DFT results

Li₂PdF (R-3m) / r2SCAN / average volume per atom 10.9 Å^3/atom
Hf₂GaSbPo₂ (P-4m2) / r2SCAN / D_calc 10.07 g cm⁻³ / energy relative to competing phases 59 meV atom⁻¹ / cohesive energy Ec 4.27 eV atom⁻¹ / D(EF) 0.22 per eV per atom
Sc2Ti2NbC2N3 (R-3m) / PBEsol / D_calc 5.48 g cm⁻³ / D(EF) 0.24 per eV per atom
TmOBr (R-3m), temperature: 300 / Boltzmann equation in r²SCAN+rVV10 / orientation-averaged phonon thermal conductivity at 300 K from r²SCAN Boltzmann transport calculations 12.26 W/m·K / lattice thermal conductivity along the least conductive direction at 300 K (BTE, r2SCAN) 1.63 W/m·K / lattice thermal conductivity anisotropy κ_max/κ_min at 300 K (dispersion-corrected r2SCAN) 10.8 / mean relative phonon linewidth at 300 K (dispersion-corrected r2SCAN) 0.9 % / relative coherence contribution to the lattice thermal conductivity at 300 K (BTE, r2SCAN) 1 %
SrLaSn₂As₃ (R3m) / r²SCAN+rVV10 / net spin moment 0.00 μB per atom
In₇GeIrO₈ (F-43m), temperature: 300 / Boltzmann equation in PET-MAD, on a structure that the potential relaxed and DFT didn't / directionally averaged lattice contribution to the thermal conductivity at 300 K (MLFF + BTE) 6.77 W/m·K / maximum directional lattice thermal conductivity κ_lat at T = 300 K (BTE with MLIP force constants) 6.77 W/m·K / lattice thermal conductivity along the least conductive direction at 300 K (BTE, machine-learned potential) 6.77 W/m·K / ratio of maximum to minimum directional lattice thermal conductivity at 300 K from the Boltzmann transport equation with a machine learning interatomic potential 1.00 / mean lattice contribution to the thermal conductivity at 300 K with all elements monoisotopic (Boltzmann equation, machine-learnt potential) 6.78 W/m·K / average phonon linewidth as a percentage of frequency at 300 K from a BTE calculation with a machine learning potential (MLP) 2.9 %
Y₄PtGa₁₂ (Im-3m) / r2SCAN / net spin moment 0.00 μB per atom
Ba₃Pt₄Sb₂ (P-62m) / r²SCAN+rVV10, from the optical spectrum / ħω_p (Drude) 2.77 eV
Hg₂SnF₃ (R-3m) / r²SCAN+rVV10, for the best-conducting or the mean polarisation / lowest plasmon energy ħω_p (highest-conductivity or averaged polarization) 3.12 eV
LiSrAuSnP (P4/nmm) / r2SCAN / ρ(300 K) 23.3 μΩ-cm
Na₂CuAs (Cmcm) / r2SCAN / electronic part of the relative permittivity at the r²SCAN level 9.45
ScMg₃ (Fm-3m) / r2SCAN / D_calc 2.18 g cm⁻³ / energy relative to competing phases -8 meV atom⁻¹ / cohesive energy Ec 2.32 eV atom⁻¹ / D(EF) 0.52 per eV per atom
BiMgO(BO₃) (Pbcn) / r²SCAN+rVV10 / net spin moment 0.00 μB per atom
TbRhSi3 (I4mm) / r2SCAN / average volume per atom 16.9 Å^3/atom
Co₂FeO₆ (C2/m) / r2SCAN / average volume per atom 9.0 Å^3/atom
Li₅Ir₂PdPt₂ (Amm2) / r²SCAN+rVV10 / average volume per atom 13.3 Å^3/atom
Ba₆N₃ClF₂ (P-3m1) / r²SCAN+rVV10 / average volume per atom 24.0 Å^3/atom
Ag₄SeS (Amm2) / r2SCAN / me* 0.40 m0
YbTh (P4/mmm) / r²SCAN+rVV10 / D_calc 10.96 g cm⁻³ / cohesive energy Ec 4.22 eV atom⁻¹ / D(EF) 1.068 per eV per atom
SnGe₂Te₃ (P3m1) / r²SCAN, of the electrons alone, at long wavelengths / refractive index anisotropy (Δn) 0.616 / real part of the refractive index 6.280
LiYPb (P-6m2) / r2SCAN / D_calc 6.99 g cm⁻³ / energy relative to competing phases 57 meV atom⁻¹ / cohesive energy Ec 3.46 eV atom⁻¹ / D(EF) 0.30 per eV per atom
LaAu₂Si₂ (I4/mmm) / r2SCAN / maximum zone-center phonon frequency without the nonanalytic correction 420 1/cm / lowest optical phonon frequency 55 1/cm / in-phase vibration frequency of La and its periodic replicas 101 1/cm
KNaCl₂ (P4/mmm) / r²SCAN+rVV10 / ΔHf -2.16 eV atom⁻¹
H₃AsO₃ (R-3) / G0W0 with the Bethe-Salpeter equation (from r²SCAN) / energy of the lowest-lying direct excitonic state at the G₀W₀+BSE level 5.91 eV / calculated binding energy of the exciton associated with the optical gap 1.21 eV
NaTl₂ScBr₆ (Fm-3m) / r2SCAN / net spin moment 0.00 μB per atom
BaHBO₂ (P2₁/c) / r2SCAN / average volume per atom 14.1 Å^3/atom
Sc₂NH (R-3m) / r2SCAN / average volume per atom 11.7 Å^3/atom
Na₃C (P-3) / r²SCAN+rVV10 / ΔHf 0.01 eV atom⁻¹
Mg₂PCl (I-42d) / r²SCAN+rVV10 / D_calc 1.94 g cm⁻³ / energy relative to competing phases 205 meV atom⁻¹ / cohesive energy Ec 3.26 eV atom⁻¹
cassiterite (SnO₂) / r²SCAN+rVV10 / energy separation to the next band at the valence band maximum 0.77 eV / minimum interband spacing to the next-higher band over near-edge electron states 4.88 eV / smallest separation ΔE_min to the next band for near-edge hole states 0.64 eV / energy separation between the CBM and the opposite-spin conduction band edge 0.00 eV / splitting between the spin-up and spin-down valence band maxima 0.00 eV
PbGaI5 (I-4) / r²SCAN+rVV10, averaged at 300 K / average effective mass of holes 0.34 m0
LuZrSb (P4/nmm) / r²SCAN+rVV10 / average volume per atom 24.1 Å^3/atom